Computed values

Compound & System & Method & Remark & Thermodynamic transition level ε(+2/+1) relative to the 4H-SiC valence band maximum [eV] & Thermodynamic transition level ε(+1/0) relative to the 4H-SiC valence band maximum [eV] & Thermodynamic transition level ε(0/-2) relative to the 4H-SiC valence band maximum [eV] \\
\hline
Si vacancy near the interface of nitrided SiO2 on 4H-SiC(11-20) & d = 2.2 Å into 4H-SiC from interface 1 & TASK & one site in one model; the defect moves or rebonds away from this site; includes a wider rearrangement of the stack; the same calculation in HSE06 missed its lab check & 0.60 & 1.40 & 1.73 \\